Calculations on Cd4Mn2S3Se3 (P3m1) with PET-OMat-S (machine-learned potential) yield an energy of formation of -0.57 eV/atom.